Computed values

## β-UCdO₄, (010) slab, 14.1 Å film
SOGGA results
ionization potential (IP): 6.63 eV

## MgCdS₂ (Pna2₁, #33), (100) slab, 7.1 Å film
DFT-PBEsol results
ionization potential (IP): 6.28 eV

## As2O3, Ge substituting for As (site 2 of 2) in a sheet, 1 in 8
HISS results
remark: doubtful
ionization potential (IP): 6.95 eV

## YAgSe2 (P-3m1), (11-20) surface, 16.1 Å film
hybrid DFT (HSE06) results
ionization potential (IP): 5.79 eV